Q: What does DFT (PBEsol) give for Y3N2S (P-3m1) (wavelength: 555, thickness: 200)?
A: The plasma energy (minimum over polarisation directions) is 2.10 eV, the second-largest principal plasma energy ħω_p as a fraction of the largest is 1, the transparency bandwidth above the lowest plasmon energy is 0.00 eV, the R(555 nm) is 11 %, the Q_LSP (−ε′/ε″) at 555 nm is 0.00 and the L* value is 43.

Task: estimate the DFT (r2SCAN) result for Zn13Ba (Fm-3c).
Answer: r2SCAN resistivity of a square wire of width 8 nm at 300 K, including any spin-orbit correction 66.0 μΩ-cm, electron transport relaxation time τtr at 300 K (Drude model, r2SCAN, incl. any SOC correction) 18.7 fs, phonon-limited electrical resistivity at 77 K from the Ziman formula 3.49 μΩ-cm, plasma energy ħω_p calculated with r2SCAN, including any SOC shift 3.58 eV, d ln ρe-ph/dT at T = 300 K (r2SCAN, SOC-corrected where applicable) 0.355 % per K and ρ_max/ρ_min over directions (r2SCAN, SOC-corrected where applicable) 1.00

Q: What does Boltzmann equation in r²SCAN+U give for MoZn4O5 (P42/mmc) (temperature: 300) (remark: without scattering by spins)?
A: The average lattice thermal conductivity at 300 K (r2SCAN+U) is 22.5 W m-1 K-1, the minimum over directions of the lattice thermal conductivity κl at 300 K from Boltzmann transport using r2SCAN with a Hubbard U correction is 19.77 W m-1 K-1 and the r2SCAN+U Boltzmann-transport phonon thermal conductivity anisotropy factor (highest/lowest direction) at T = 300 K is 1.21.

Task: estimate the DFT (r2SCAN) result for Cu2Ge (Pnma).
Answer: modulus of elasticity in shear 24 GPa and Young's modulus 68 GPa